magnetite (Fe3O4), +2% [001] uniaxial strain by DFT (PBEsol) => net magnetic moment μ 0.57 μB/atom; vs lab value: unstrained Fe3O4 (spinel, Fd-3m): saturation moment per atom 0.6 μB
Fe1 Ni1 P1 (space group Pm), -1% equibiaxial strain in (010) by DFT (PBEsol) => highest spin magnetic moment among all atomic sites 2.055 μ_B
Hf1 Li2 O6 W1 (space group R3) by DFT (PBE) => computed direct gap Eg,dir 3.152 eV
hexagonal close-packed Ti by DFT (PBEsol) (remark: doubtful) => ⟨vF⟩ 2.547 10⁵ m/s